Simulation summary

Compound  Symmetry  System  Theory  Average DOS within approximately ±0.2 eV of the Fermi level [states/eV per atom]  Average vF [10⁵ m/s]  Elastic strain energy [meV/atom]  Tension-positive uniaxial stress [GPa]
1T-PdSe₂  P-3m1, trigonal  +2% uniaxial strain along [1-100]  LDA  0.402  5.801  2.194  2.010